According to PBEsol (partly with r2SCAN force constants) + T-matrix and Boltzmann transport, K substituting for In in c-In2O3 (S6 site of the In sublattice, net charge -2, 1x10^20 defects per cm^3, RTA solution at 300 K, ignoring scattering by free electrons and holes) (remark: the same calculation in r2SCAN missed its lab check on dopants that give free carriers; the defect's scattering is probably a little low; rough, as an atom is too loosely held to be harmonic) has a phonon frequency (below which 50% of the heat is carried) of 1.4 THz and a phonon mean free path (below which 50% of the heat is carried) of 120 nm. According to PBEsol (partly with r2SCAN force constants) + T-matrix and Boltzmann transport, B substituting for N in wurtzite AlN (space group P63mc, no. 186) (RTA at 300 K, 1×10²⁰ cm⁻³ defects in the +4 charge state, B displaced on relaxation into an interstitial–vacancy-like pair, without phonon–carrier scattering) (remark: the same calculation in r2SCAN missed its lab check on dopants that give free carriers; the defect's scattering is probably a little low) has a phonon frequency (below which 50% of the heat is carried) of 2.6 THz and a phonon mean free path (below which 50% of the heat is carried) of 660 nm. At the r2SCAN + T-matrix and Boltzmann transport level, Ga on Sn's site in rutile SnO2 (space group P42/mnm) (charge -1, no free-carrier scattering, 1e20 defects/cm³, 300 K, relaxation-time approximation) (remark: this method missed its lab check on dopants that give free carriers; the defect's scattering is probably a little low) shows a phonon frequency (below which 50% of the heat is carried) of 2.9 THz and a phonon mean free path (below which 50% of the heat is carried) of 77 nm. At the r2SCAN + T-matrix and Boltzmann transport level, P substituting for Mg in magnesium oxide MgO (space group Fm-3m, no. 225) (charge state +3, free-carrier scattering neglected, defect concentration 1 × 10²⁰ cm⁻³, T = 300 K, RTA) (remark: this method missed its lab check on dopants that give free carriers; the defect's scattering is probably a little low) shows a phonon frequency (below which 50% of the heat is carried) of 5.5 THz and a phonon mean free path (below which 50% of the heat is carried) of 38 nm. According to HSE06 (partly with r2SCAN force constants) + T-matrix and Boltzmann transport, the arsenic monovacancy (V_As) in zinc-blende AlAs (charge state +1, free-carrier scattering neglected, defect concentration 1 × 10²⁰ cm⁻³, T = 300 K, RTA) (remark: the same calculation in r2SCAN missed its lab check on dopants that give free carriers; the defect's scattering is probably a little low; a lower structure may have been missed; this charge state may not be the stable one; rough, as an atom is too loosely held to be harmonic) has a phonon frequency (below which 50% of the heat is carried) of 2.5 THz and a phonon mean free path (below which 50% of the heat is carried) of 36 nm. According to HSE06 (partly with r2SCAN force constants) + T-matrix and Boltzmann transport, Cr substituting for Zn in zinc indium gallium oxide ZnInGaO4 (space group R3m, no. 160) (RTA at 300 K, ordered configuration, 1×10²⁰ cm⁻³ defects in the +2 charge state with 2 unpaired electrons each, without scattering by free carriers) (remark: the same calculation in r2SCAN missed its lab check on dopants that give free carriers; the defect's scattering is probably a little low; leaves out scattering by the defect's spin or reorientation; the real, disordered material conducts heat much less well) has a phonon frequency (below which 50% of the heat is carried) of 1.5 THz and a phonon mean free path (below which 50% of the heat is carried) of 220 nm. According to PBEsol (partly with r2SCAN force constants) + T-matrix and Boltzmann transport, Fe substituting for In in ZB InAs (charge state 0, 5 unpaired spins, defect concentration 1e20 cm⁻³, at 300 K in the relaxation time approximation) (remark: the same calculation in r2SCAN missed its lab check; leaves out scattering by the defect's spin or reorientation; the host's gap nearly or wholly closes in this functional) has a phonon frequency (below which 50% of the heat is carried) of 0.94 THz and a phonon mean free path (below which 50% of the heat is carried) of 330 nm. At the PBEsol (partly with r2SCAN force constants) + T-matrix and Boltzmann transport level, erbium on the carbon site in 4H-SiC (space group P63mc) (4H polytype, quasi-cubic (k) C site, charge +2, 1 unpaired electron, Er relaxed off the site, no free-carrier scattering, 1e20 defects/cm³, 300 K, relaxation-time approximation) (remark: the same calculation in r2SCAN missed its lab check on dopants that give free carriers; the defect's scattering is probably a little low; leaves out scattering by the defect's spin or reorientation; from a small supercell, whose images affect the defect strongly) shows a phonon frequency (below which 50% of the heat is carried) of 4.3 THz and a phonon mean free path (below which 50% of the heat is carried) of 67 nm. At the r2SCAN + T-matrix and Boltzmann transport level, Sn substituting for Ga in beta-Ga2O3 (BTE-RTA at 300 K, defect density 1e20 cm⁻³, oct. Ga site, defect charge +1, no ph-e scattering) (remark: this method missed its lab check on dopants that give free carriers; the defect's scattering is probably a little low) shows a phonon frequency (below which 50% of the heat is carried) of 2.2 THz and a phonon mean free path (below which 50% of the heat is carried) of 81 nm. According to HSE06 (partly with r2SCAN force constants) + T-matrix and Boltzmann transport, Si substituting for B in cubic BAs (charge state +1, free-carrier scattering neglected, defect concentration 1 × 10²⁰ cm⁻³, T = 300 K, RTA) (remark: the same calculation in r2SCAN missed its lab check on dopants that give free carriers) has a phonon frequency (below which 50% of the heat is carried) of 4.5 THz and a phonon mean free path (below which 50% of the heat is carried) of 370 nm. At the r2SCAN + T-matrix and Boltzmann transport level, Er substituting for Zn in wurtzite ZnO (space group P63mc, no. 186) (charge state +1, free-carrier scattering neglected, defect concentration 1 × 10²⁰ cm⁻³, T = 300 K, RTA) (remark: this method missed its lab check on dopants that give free carriers; the defect's scattering is probably a little low) shows a phonon frequency (below which 50% of the heat is carried) of 2.9 THz and a phonon mean free path (below which 50% of the heat is carried) of 34 nm. At the HSE06 (partly with r2SCAN force constants) + T-matrix and Boltzmann transport level, interstitial Fe in diamond-cubic Ge (space group Fd-3m) (charge +1, 3 unpaired electrons, no free-carrier scattering, 1e20 defects/cm³, 300 K, relaxation-time approximation) (remark: the same calculation in r2SCAN missed its lab check on dopants that give free carriers; leaves out scattering by the defect's spin or reorientation; rough, as its electronic state depends on the k-points; rough, as an atom is too loosely held to be harmonic) shows a phonon frequency (below which 50% of the heat is carried) of 0.99 THz and a phonon mean free path (below which 50% of the heat is carried) of 590 nm. At the r2SCAN + T-matrix and Boltzmann transport level, Ca substituting for Ga in zinc-blende GaAs (space group F-43m, no. 216) (charge state -1, free-carrier scattering neglected, defect concentration 1 × 10²⁰ cm⁻³, T = 300 K, RTA) (remark: this method missed its lab check on dopants that give free carriers; the defect's scattering is probably a little low) shows a phonon frequency (below which 50% of the heat is carried) of 2.2 THz and a phonon mean free path (below which 50% of the heat is carried) of 86 nm. According to r2SCAN + T-matrix and Boltzmann transport, In substituting for Si in zinc-blende Ge0.5Si0.5 (ordered cell, defect charge -1, defect density 1e20 cm⁻³, relaxation time approximation at 300 K, scattering by free carriers not included) (remark: this method missed its lab check on dopants that give free carriers; the real, disordered material conducts heat much less well) has a phonon frequency (below which 50% of the heat is carried) of 1.4 THz and a phonon mean free path (below which 50% of the heat is carried) of 490 nm. At the PBEsol (partly with r2SCAN force constants) + T-matrix and Boltzmann transport level, Ce on a lattice site in diamond (C) (charge state +2, free-carrier scattering neglected, defect concentration 1 × 10²⁰ cm⁻³, T = 300 K, RTA) (remark: the same calculation in r2SCAN missed its lab check on dopants that give free carriers; from a small supercell, whose images affect the defect strongly) shows a phonon frequency (below which 50% of the heat is carried) of 12 THz and a phonon mean free path (below which 50% of the heat is carried) of 110 nm. At the PBEsol (partly with r2SCAN force constants) + T-matrix and Boltzmann transport level, P substituting for N in alpha-GaN (uncharged defects at 1E20/cm3, 300 K, relaxation-time approx.) (remark: the same calculation in r2SCAN missed its lab check) shows a phonon frequency (below which 50% of the heat is carried) of 2.4 THz and a phonon mean free path (below which 50% of the heat is carried) of 660 nm. At the r2SCAN + T-matrix and Boltzmann transport level, Zr substituting for In in zinc-blende InP (charge state +1, free-carrier scattering neglected, defect concentration 1 × 10²⁰ cm⁻³, T = 300 K, RTA) (remark: this method missed its lab check on dopants that give free carriers; the defect's scattering is probably a little low) shows a phonon frequency (below which 50% of the heat is carried) of 1.3 THz and a phonon mean free path (below which 50% of the heat is carried) of 340 nm. At the HSE06 (partly with r2SCAN force constants) + T-matrix and Boltzmann transport level, H in an interstitial position in wurtzite InN (charge state +1, free-carrier scattering neglected, defect concentration 1 × 10²⁰ cm⁻³, T = 300 K, RTA) (remark: the same calculation in r2SCAN missed its lab check on dopants that give free carriers; the defect's scattering is probably a little low; from a small supercell, whose images affect the defect strongly; rough, as an atom is too loosely held to be harmonic) shows a phonon frequency (below which 50% of the heat is carried) of 1.7 THz and a phonon mean free path (below which 50% of the heat is carried) of 310 nm. At the PBEsol (partly with r2SCAN force constants) + T-matrix and Boltzmann transport level, Sn on Zn's site in zinc-blende ZnSe (space group F-43m) (charge +2, no free-carrier scattering, 1e20 defects/cm³, 300 K, relaxation-time approximation) (remark: the same calculation in r2SCAN missed its lab check on dopants that give free carriers; the defect's scattering is probably a little low; the change in the bonds probably reaches beyond the atoms calculated) shows a phonon frequency (below which 50% of the heat is carried) of 1.1 THz and a phonon mean free path (below which 50% of the heat is carried) of 190 nm. According to HSE06 (partly with r2SCAN force constants) + T-matrix and Boltzmann transport, N in an interstitial position in alpha-Al2O3 (charge state -3, free-carrier scattering neglected, defect concentration 1 × 10²⁰ cm⁻³, T = 300 K, RTA) (remark: the same calculation in r2SCAN missed its lab check on dopants that give free carriers; the defect's scattering is probably a little low) has a phonon frequency (below which 50% of the heat is carried) of 3.8 THz and a phonon mean free path (below which 50% of the heat is carried) of 69 nm. According to PBEsol (partly with r2SCAN force constants) + T-matrix and Boltzmann transport, Si in an interstitial position in zinc-blende AlP (space group F-43m, no. 216) (charge state +2, free-carrier scattering neglected, defect concentration 1 × 10²⁰ cm⁻³, T = 300 K, RTA) (remark: the same calculation in r2SCAN missed its lab check on dopants that give free carriers; the defect's scattering is probably a little low) has a phonon frequency (below which 50% of the heat is carried) of 2.6 THz and a phonon mean free path (below which 50% of the heat is carried) of 120 nm. At the PBEsol (partly with r2SCAN force constants) + T-matrix and Boltzmann transport level, Ge substituting for Si in β-Si3N4 (space group P63/m, no. 176) (uncharged defects at 1E20/cm3, 300 K, relaxation-time approx.) (remark: the same calculation in r2SCAN missed its lab check; this method makes the pure crystal's conductivity far too high) shows a phonon frequency (below which 50% of the heat is carried) of 3.4 THz and a phonon mean free path (below which 50% of the heat is carried) of 290 nm. According to HSE06 (partly with r2SCAN force constants) + T-matrix and Boltzmann transport, Zn substituting for Zr in monoclinic ZrO2 (space group P21/c, no. 14) (charge state -2, free-carrier scattering neglected, defect concentration 1 × 10²⁰ cm⁻³, T = 300 K, RTA) (remark: the same calculation in r2SCAN missed its lab check on dopants that give free carriers; the defect's scattering is probably a little low; the host's anharmonic force constants fit less well than usual) has a phonon frequency (below which 50% of the heat is carried) of 2.6 THz and a phonon mean free path (below which 50% of the heat is carried) of 23 nm. At the PBEsol (partly with r2SCAN force constants) + T-matrix and Boltzmann transport level, Li substituting for Be in bromellite (BeO) (charge state -1, free-carrier scattering neglected, defect concentration 1 × 10²⁰ cm⁻³, T = 300 K, RTA) (remark: the same calculation in r2SCAN missed its lab check on dopants that give free carriers; the defect's scattering is probably a little low) shows a phonon frequency (below which 50% of the heat is carried) of 8.1 THz and a phonon mean free path (below which 50% of the heat is carried) of 64 nm. At the r2SCAN + T-matrix and Boltzmann transport level, interstitial F in BN (space group F-43m) (charge -1, no free-carrier scattering, 1e20 defects/cm³, 300 K, relaxation-time approximation) (remark: this method missed its lab check on dopants that give free carriers; the defect's scattering is probably a little low) shows a phonon frequency (below which 50% of the heat is carried) of 5.6 THz and a phonon mean free path (below which 50% of the heat is carried) of 520 nm. According to HSE06 (partly with r2SCAN force constants) + T-matrix and Boltzmann transport, Ge substituting for P in zinc-blende GaP (space group F-43m, no. 216) (charge state -1, free-carrier scattering neglected, defect concentration 1 × 10²⁰ cm⁻³, T = 300 K, RTA) (remark: the same calculation in r2SCAN missed its lab check on dopants that give free carriers; the defect's scattering is probably a little low) has a phonon frequency (below which 50% of the heat is carried) of 1.8 THz and a phonon mean free path (below which 50% of the heat is carried) of 680 nm.